Simulation summary

Compound & Space group & Method & Remark & Top optical phonon [cm-1] \\
\hline
SnSi3 (tin silicide) & R-3m & CHGNet 0.3.0 (machine-learned potential) & without LO-TO splitting & 328 \\
Pb2AlNbO6 & Pmm2 & MACE-MPA-0 (machine-learned potential) & without LO-TO splitting & 651 \\
intermetallic ZrFe4Pd & F-43m & HSE06 & without LO-TO splitting & 369 \\
EuAgSF & P4/nmm & SevenNet-l3i5 (machine-learned potential) & without LO-TO splitting & 277 \\